Computed values

Formula & Case & Theory & Remark & Result \\
\hline
non-crystalline In-Zn oxide of metal composition In:Zn = 1:1 & O atom (bonded to 1 In and 3 Zn at 1.87 to 2.27 Å), defect-free, melt-quenched sample 3 & HSE06 on r2SCAN geometries & such values missed their lab check; a learned potential made the glass & ¹⁷O QCC (C_Q) 3.31 MHz \\
low-density a-InGaZnO$_4$ (ρ = 5.24 g/cm³) & O atom (bonded to 1 In, 1 Ga and 1 Zn; 3.08 Å from the defect) at an O vacancy holding one H (charge +1; as H on metal; the missing O was bonded to 1 In, 1 Ga and 1 Zn; nearest metals Zn at 1.9 Å, In at 2.2 Å, Zn at 2.7 Å, Ga at 2.9 Å and In at 3.2 Å) & HSE06 on r2SCAN geometries & such values missed their lab check; a learned potential made the glass & ¹⁷O QCC (C_Q) 5.23 MHz \\
a-In–Ga–Zn–O with cation ratio In:Ga:Zn = 2:3:1 & O atom (bonded to 1 In and 2 Ga at 1.87 to 2.17 Å), defect-free, melt-quenched sample 1 & HSE06 on r2SCAN geometries & such values missed their lab check; a learned potential made the glass & ¹⁷O QCC (C_Q) 4.43 MHz \\
a-In–Ga–Zn–O with cation ratio In:Ga:Zn = 4:1:1 & O atom (bonded to 2 In and 1 Ga; 2.39 Å from the defect) at an O vacancy holding two H (charge 0; as two H on metals; the missing O was bonded to 3 In and 1 Ga; nearest metals In at 2.2 Å, In at 2.2 Å, In at 2.2 Å, Ga at 2.3 Å and In at 3.1 Å) & LAK on r2SCAN geometries & such values missed their lab check; a learned potential made the glass & ¹⁷O QCC (C_Q) 3.90 MHz \\
a-In–Ga–Zn–O with cation ratio In:Ga:Zn = 2:1:1 & O atom (bonded to 3 In and 1 Zn at 1.97 to 2.48 Å), defect-free, melt-quenched sample 4 & LAK on r2SCAN geometries & such values missed their lab check; a learned potential made the glass & ¹⁷O QCC (C_Q) -2.42 MHz \\
a-In–Ga–Zn–O with cation ratio In:Ga:Zn = 3:1:2 & O atom (bonded to 2 In and 1 Ga at 1.85 to 2.12 Å), defect-free, melt-quenched sample 1 & r2SCAN with semicore states & such values missed their lab check; a learned potential made the glass & ¹⁷O QCC (C_Q) 5.05 MHz \\
amorphous In-Ga-Zn oxide (In:Ga:Zn = 5:1:3) & O atom (neighbours Ga at 1.81 Å (which has 4 O), Zn at 1.92 Å (4 O), In at 2.11 Å (5 O); 2.8 Å from the defect) at an O vacancy (charge 0; the missing O was bonded to 2 In, 1 Ga and 1 Zn; nearest metals Ga at 1.8 Å, In at 2.1 Å, In at 2.1 Å, Zn at 2.5 Å and Ga at 3.5 Å) & LAK on r2SCAN geometries & such values missed their lab check; a learned potential made the glass & ¹⁷O QCC (C_Q) 4.01 MHz; η$_Q$ 0.24 \\
non-crystalline In-Ga oxide of metal composition In:Ga = 2:1 & O atom (bonded to 1 In and 2 Ga; 2.89 Å from the defect) at interstitial H (charge -1; as H on metal; nearest metals Ga at 1.5 Å, Ga at 2.6 Å, Ga at 2.9 Å, In at 2.9 Å and In at 3.3 Å) & HSE06 on r2SCAN geometries & such values missed their lab check; a learned potential made the glass; usually not the lowest form at this charge; includes a lasting rearrangement of the glass & ¹⁷O QCC (C_Q) 6.22 MHz \\